Simulation summary

Pt₂Te in #194 was studied in r2SCAN meta-GGA, where its formation energy per atom equals -0.2 eV per atom. Within DFT-LDA, In₃NbP₂Cl₂ in #42 (remark: doubtful: it includes the strain energy of another functional's geometry) is found to have a formation energy per atom of -0.4 eV per atom. Within optPBE-vdW, Ba₄ZnAg₂Al in #5 (remark: doubtful: it includes the strain energy of another functional's geometry) is found to have a formation energy per atom of -0.3 eV per atom. VMn₂ in #139 was studied in OFR2, where its formation energy per atom equals -0.1 eV per atom. Within vdW-DF2, CaTiSiGeO7 in P1 (remark: doubtful: it includes the strain energy of another functional's geometry) is found to have a formation energy per atom of -2.9 eV per atom. Within HSE06 hybrid DFT, Ta₂WSiC₄ in #156 (remark: doubtful: it includes the strain energy of another functional's geometry) is found to have a formation energy per atom of 0.2 eV per atom. La₂CrAlO₆ in #123 was studied in LAK (remark: not the ground state; doubtful: it includes the strain energy of another functional's geometry), where its formation energy per atom equals -3.4 eV per atom. BaSn₂Te₃ in #164 (P3m1-type order, 33% pairs of dissimilar atoms) was studied in HSE06 hybrid DFT, where its formation energy per atom equals -0.8 eV per atom. Within WC, RbMg₂Zn₂As₃ in #115 (remark: doubtful: it includes the strain energy of another functional's geometry) is found to have a formation energy per atom of -0.5 eV per atom. MgNbCo₄Ga₂ in #123 was studied in LAK (remark: doubtful: it includes the strain energy of another functional's geometry), where its formation energy per atom equals -0.1 eV per atom. Cu₂CdGeSeS₃ in #1 was studied in r2SCAN+D3(BJ) (remark: doubtful: it includes the strain energy of another functional's geometry), where its formation energy per atom equals -0.5 eV per atom. Within r2SCAN meta-GGA, Mg₂Ta₃O₈ in #12 (remark: doubtful: a missing or small moment may come from starting with too little spin, or none) is found to have a formation energy per atom of -2.8 eV per atom. MgAu₂Al in #225 was studied in revTPSS, where its formation energy per atom equals -0.5 eV per atom. Within HSE06 hybrid DFT, HfRhPdZn in I-4m2 (remark: doubtful: it includes the strain energy of another functional's geometry) is found to have a formation energy per atom of -0.9 eV per atom. Within AM05, TiTaMo4 in Cmmm (remark: doubtful: it includes the strain energy of another functional's geometry) is found to have a formation energy per atom of -0.2 eV per atom. Within r2SCAN meta-GGA, Ag₃Cd₂SbO₆ in #12 is found to have a formation energy per atom of -1.0 eV per atom. Nb₃C₂ in #63 was studied in HSE06 hybrid DFT, where its formation energy per atom equals -0.6 eV per atom. VMo₂SiN₂ in #99 was studied in DFT-LDA (remark: doubtful: it includes the strain energy of another functional's geometry), where its formation energy per atom equals -0.6 eV per atom. HfTi₂Pt in #40 was studied in MACE-MPA-0 (machine-learned potential), where its formation energy per atom equals -0.6 eV per atom. Y₂MnPt₄As₃ in #115 was studied in DFT-LDA (remark: doubtful: it includes the strain energy of another functional's geometry), where its formation energy per atom equals -0.7 eV per atom. Within r2SCAN meta-GGA, Zr₂Cr₂CN₃ in #44 (in the ferromagnetic phase) (remark: doubtful: it includes the strain energy of another functional's geometry) is found to have a formation energy per atom of -0.8 eV per atom. Sc₂Ti₆AsP₃ in #38 was studied in LAK (remark: doubtful: it includes the strain energy of another functional's geometry), where its formation energy per atom equals -1.0 eV per atom. Within MS-PBEl, CrPt₅ in #65 (remark: doubtful: it includes the strain energy of another functional's geometry) is found to have a formation energy per atom of -0.2 eV per atom. CuNi₃S₄ in #215 was studied in HSE06 hybrid DFT (remark: doubtful: it includes the strain energy of another functional's geometry), where its formation energy per atom equals -0.1 eV per atom. Fe₄Ni₅ in #87 was studied in r2SCAN meta-GGA, where its formation energy per atom equals 0.0 eV per atom. Fe₆GaSn in #187 was studied in DFT (PBEsol), where its formation energy per atom equals 0.0 eV per atom. SbBTe in #166 was studied in HSE06 hybrid DFT (remark: doubtful: it includes the strain energy of another functional's geometry), where its formation energy per atom equals 0.6 eV per atom. Within PET-MAD-S 1.6 (machine-learned potential), Pb₄Si₇C in #156 is found to have a formation energy per atom of 0.7 eV per atom. Ni8N in Fm-3m (spins ferromagnetic) was studied in vdW-DF-cx (remark: doubtful: it includes the strain energy of another functional's geometry), where its formation energy per atom equals 0.0 eV per atom. Within r2SCAN meta-GGA, RuCo₃NiAg₃ in #1 (P1-type order, 43% pairs of dissimilar atoms) (remark: doubtful: it relaxed to a cell whose proportions differ from the given one's by over 8%) is found to have a formation energy per atom of 0.3 eV per atom. Within WC, Zr₃NbAl₂C₂ in #164 (P3̄m1-type order, 0% pairs of dissimilar atoms) (remark: doubtful: it includes the strain energy of another functional's geometry) is found to have a formation energy per atom of -0.7 eV per atom. CsAsCl₆ in #166 was studied in DFT (PBEsol), where its formation energy per atom equals -0.9 eV per atom.